Simulation summary

We ran DFT-r2SCAN on CsAg₂VSe₃S [C2, #5] and found that its net magnetization is 0.00 μB/atom.